formula	space group	system	functional	remark	result
TiPtNiZn	I-4m2	(100) surface, 3.8 Å film	WC	doubtful	vacuum work function 4.29 eV
Nb₄Mo₃Ru₂	P3̄m1, #164	(0001) slab, 8.2 Å film	r2SCAN	-	electronic density of states near the Fermi level (within about 0.2 eV) 0.922 states/eV per atom
Nb4SeS11	Pm	-	rev-vdW-DF2	-	spectral reflectance at 589 nm 45.17 %; index of refraction at 589 nm 4.277; k (589 nm) 1.831; index of refraction at 193 nm 1.421; k (193 nm) 2.199
Mg₂CdS₂Se	Cmc2₁, #36	Sb_Mg, 1 in 12	r2SCAN	-	substitution energy 4.50 eV
LaYLu₄N₆	C2, #5	-	r2SCAN	-	volumetric mass density 9.710 g/cm3; average nearest-neighbor distance 2.358 Å; length of lattice vector a 5.970 Å; unit cell dimension b 10.34 Å; c lattice constant 5.947 Å; interaxial angle β in the conventional cell 109.4 °
SrRuP2O8	C2/m	-	CAM-B3LYP	-	calculated energy of the lowest unoccupied state relative to the highest occupied state 5.357 eV; highest spin moment of any atom 1.336 μB
Cr	Pm3̄n, #223	Mg_Cr (12-fold site), 12.5% Mg	BEEF-vdW	-	electronic density of states near the Fermi level (within about 0.4 eV) 0.933 states/eV per atom
LaPtPdGa2	Cmme	Au substituting for Pt, 1 in 6	PBEsol	-	electronic density of states near the Fermi level (within about 0.4 eV) 0.619 states/eV per atom
HfZr₂Tl₆Ga₃	Fmmm, #69	-	PBEsol	-	calculated energy gap 0.00 eV
LaAc	P4/mmm, #123	-	r2SCAN	-	volume per atom 41.3 Å3/atom
weberite Na₂NiGaF₇	-	Zn_Na (site 1 of 2), 1 in 8	PBEsol	not the ground state	calculated width of the largest electronic gap close to EF 1.110 eV; calculated energy of the lowest unoccupied state relative to the highest occupied state 0.000 eV
SrZn₂P₂	I4/mmm, #139	(1 0 1) slab, 11.2 Å film	r²SCAN+D4	-	surface formation energy 0.80 J m⁻²